reactant complex of the gas-phase oxidative addition Rh(EtCp) + HCl → RhH(EtCp)Cl, triplet state
functional: ωB97X-D3(BJ)
molar entropy at 298 K and 1 bar referenced to the isolated reactants: -123.2 J/(mol K)
Hirshfeld charge of the first reactant fragment: -0.16 e
integrated spin density on the atoms of reactant 1: 1.94